Task: estimate the WC result for monoclinic Si₂GeO₆ (space group C2, monoclinic) (remark: doubtful: it includes the strain energy of another functional's geometry).
Answer: mixing energy relative to SiO₂ and GeO₂ in the P3221 structure 10.67 meV per atom